crystal & symmetry & case & method & work function [eV] \\
\hline
Ni4Al5(001) surface & I4/mmm, No. 139 & ISPIN = 1 & DFT (r2SCAN) & 3.87 \\